Computed values

1. intermetallic YPt₂Sn(11-20) slab [P6₃/mmc], outermost layer YPt₂Sn, subsurface YPt₂Sn: DFT-r2SCAN surface energy 1.3 J/m²